- P-4m2 AlInAs2(112) [zincblende (110)] on I-42d ZnSnP2(110), fit 4: r2SCAN+rVV10 (remark: not checked against measurements) VBO (AlInAs2 relative to ZnSnP2) 0.17 eV, CBO (AlInAs2 relative to ZnSnP2) 0.01 eV